Calculated properties

monoclinic Ba₄Sn₂SO₇ in C2/m, #12; HSE06; calculated Eg^dir 3.379 eV
trigonal MgZn₅Se₂Te₄ in P3m1, #156, +2.4% (0001) biaxial strain, out-of-plane dimension fixed; HSE06; calculated Eg^dir 1.625 eV; harmonic average of the effective mass of holes over crystal directions 0.339 m_0; energy difference ΔE with respect to the unstrained lattice 10.58 meV/atom; average in-plane normal stress (+ tensile, − compressive) 2.481 GPa
orthorhombic Cs₂PdF₃Br in Amm2, #38; HSE06; calculated Eg^dir 3.448 eV
BaBe2ZnB2O6F2 in P-3; DD-r2SCANH; calculated Eg^dir 9.372 eV
monoclinic niobium arsenide (NbAs₂) in C2/m, #12, ε_biax = -1.2% in the (001) plane; PBE0 (remark: doubtful); calculated Eg^dir 0.813 eV
tetragonal Li₅PTe in P4/mmm, #123, at the lattice parameters of Li₅PSe; HSE06; calculated Eg^dir 2.402 eV; harmonic average of the effective mass of holes over crystal directions 0.434 m_0
Zn3Hg2Se5 in R3m; HSE06; calculated Eg^dir 0.705 eV
beta-SiC, ε_biax = -1% in the (111) plane; PBE0; calculated Eg^dir 6.495 eV; vs measured: unstrained SiC (cubic, F-43m): smallest direct gap 6.0 eV (300 K)